Ti4N5 (titanium nitride) [C2/m, no. 12] by DFT (r2SCAN) → magnetic moment 0.00 Bohr magnetons per atom
Pb2TlBr4Cl3 [C2/m, no. 12] by r2SCAN+rVV10 → magnetic moment 0.00 Bohr magnetons per atom
cubic perovskite cesium lead fluoride by DFT (r2SCAN) → magnetic moment 0.00 Bohr magnetons per atom
Ba3MgNb2O9 [P-3m1] by DFT (r2SCAN) → magnetic moment 0.00 Bohr magnetons per atom